{"formula": "anatase TiO2", "sg": "I41/amd", "case": "interstitial Fe", "xc": "r²SCAN with HSE06 band edges", "remark": "further charges may be stable", "emission linewidth at room temperature for hole capture by the +3 charge state [eV]": 0.67}
{"formula": "trirutile magnesium tantalate", "case": "tungsten substituting for tantalum (WTa)", "xc": "r²SCAN with HSE06 band edges", "emission linewidth at room temperature for hole capture by the 0 charge state [eV]": 0.74}
{"formula": "orthorhombic calcium titanate", "case": "oxygen self-interstitial (O_i)", "xc": "r²SCAN with HSE06 band edges", "remark": "By its imaginary polar vibration the perfect crystal would distort at 0 K, and these numbers are for the undistorted form", "emission linewidth at room temperature for electron capture by the +1 charge state [eV]": 0.66}
{"formula": "fergusonite yttrium niobate", "sg": "C2/c", "case": "niobium self-interstitial (Nb_i)", "xc": "r²SCAN with HSE06 band edges", "emission linewidth at room temperature for electron capture by the +5 charge state [eV]": 0.56}
{"formula": "tetragonal barium titanate", "case": "oxygen self-interstitial (O_i)", "xc": "HSE", "remark": "further charges may be stable; By its imaginary polar vibration the perfect crystal would distort at 0 K, and these numbers are for the undistorted form", "emission linewidth at room temperature for electron capture by the +1 charge state [eV]": 0.86}
{"formula": "R-niobium pentoxide", "sg": "C2/m", "case": "titanium substituting for niobium (TiNb)", "xc": "r²SCAN with HSE06 band edges", "remark": "further charges may be stable", "emission linewidth at room temperature for electron capture by the 0 charge state [eV]": 0.75}
{"formula": "Ca2LaNbO6", "sg": "R3", "case": "tungsten substituting for niobium (WNb)", "xc": "r²SCAN with HSE06 band edges", "emission linewidth at room temperature for hole capture by the 0 charge state [eV]": 0.71}
{"formula": "α-silicon nitride", "case": "rhenium substituting for silicon (ReSi), Wyck. 6c, x/a = 0.08, y/b = 0.51, z/c = 0", "xc": "r²SCAN with HSE06 band edges", "emission linewidth at room temperature for electron capture by the +1 charge state [eV]": 0.58}
{"formula": "B-tantalum pentoxide", "case": "rhenium substituting for tantalum (ReTa)", "xc": "r²SCAN with HSE06 band edges", "emission linewidth at room temperature for hole capture by the +1 charge state [eV]": 0.66}
{"formula": "Bi25GaO39", "sg": "P1", "case": "tin substituting for bismuth (SnBi), 1a site at (0.25, 0.07, 0.58)", "xc": "r²SCAN with HSE06 band edges", "emission linewidth at room temperature for electron capture by the 0 charge state [eV]": 0.53}
{"formula": "trirutile zinc tantalate", "case": "tungsten substituting for tantalum (WTa)", "xc": "r²SCAN with HSE06 band edges", "emission linewidth at room temperature for hole capture by the 0 charge state [eV]": 0.70}
{"formula": "calcite-type indium borate", "case": "boron self-interstitial (B_i)", "xc": "r²SCAN with HSE06 band edges", "remark": "further charges may be stable", "emission linewidth at room temperature for hole capture by the +1 charge state [eV]": 0.86}
{"formula": "ordered Ga0.75Al0.25N", "sg": "Cm", "case": "gallium self-interstitial (Ga_i)", "xc": "r²SCAN with HSE06 band edges", "emission linewidth at room temperature for hole capture by the +1 charge state [eV]": 0.56}
{"formula": "Ba3(PO4)2 (barium phosphate)", "sg": "R-3m", "case": "lithium interstitial defect (Li_i)", "xc": "r²SCAN with HSE06 band edges", "remark": "further charges may be stable", "emission linewidth at room temperature for hole capture by the 0 charge state [eV]": 0.52}
{"formula": "Ca2Ta2O7 (calcium pyrotantalate)", "sg": "C2/m", "case": "oxygen self-interstitial (O_i)", "xc": "r²SCAN with HSE06 band edges", "emission linewidth at room temperature for hole capture by the -1 charge state [eV]": 0.84}
{"formula": "ordered PbZr0.5Ti0.5O3", "sg": "R3m", "case": "cobalt interstitial defect (Co_i)", "xc": "r²SCAN with HSE06 band edges", "remark": "further charges may be stable", "emission linewidth at room temperature for electron capture by the +3 charge state [eV]": 0.56}
{"formula": "La4Zr3O12", "sg": "P1", "case": "niobium substituting for zirconium (NbZr), 1a site at (0.72, 0.41, 0.88)", "xc": "r²SCAN with HSE06 band edges", "emission linewidth at room temperature for hole capture by the 0 charge state [eV]": 0.68}
{"formula": "yttrium aluminum garnet (YAG)", "case": "tungsten substituting for yttrium (WY)", "xc": "r²SCAN with HSE06 band edges", "emission linewidth at room temperature for electron capture by the +2 charge state [eV]": 0.73}
{"formula": "Ba2InTaO6 (barium indium tantalate)", "sg": "Fm-3m", "case": "tungsten substituting for tantalum (WTa)", "xc": "r²SCAN with HSE06 band edges", "remark": "further charges may be stable", "emission linewidth at room temperature for hole capture by the 0 charge state [eV]": 0.66}
{"formula": "Tb3WO6(BO3)", "sg": "P63", "case": "tungsten antisite on the terbium site (WTb)", "xc": "r²SCAN with HSE06 band edges", "emission linewidth at room temperature for hole capture by the +2 charge state [eV]": 0.71}
{"formula": "scheelite lanthanum niobate", "case": "niobium self-interstitial (Nb_i)", "xc": "r²SCAN with HSE06 band edges", "remark": "further charges may be stable", "emission linewidth at room temperature for electron capture by the +5 charge state [eV]": 0.58}